DFT results

- Br9CsRb2Sb2 in P-3m1: r2SCAN+rVV10 shifted to the HSE06 gap refractive index extrapolated to infinite wavelength 2.18, electronic part of the relative permittivity (εel) 4.76, optical constant n at 589 nm 2.45, static electronic birefringence 0.015, birefringence at 589 nm 0.035, direct absorption onset at α = 1 μm⁻¹ 2.37 eV